Formula, Space group, Case, Functional, Defect formation energy of the +1 charge state for EF at the valence band edge [eV], Defect formation energy of the 0 charge state for EF at the valence band edge [eV], Defect formation energy of the -1 charge state for EF at the valence band edge [eV]
wurtzite-stannite Ag2HgSnSe4, -, "point defect F_Se, 4b site (0.26, 0.16, 0.37), under growth conditions most favorable to the defect", r²SCAN+rVV10 with HSE06 band edges, 0.70, 1.13, 2.21
CsMgH3, R-3m, "Sc on Mg's site, site 6c at 0 0 0.38, in equilibrium with the phases into which the crystal would decompose", r²SCAN with HSE06 band edges, -1.32, 1.48, 5.76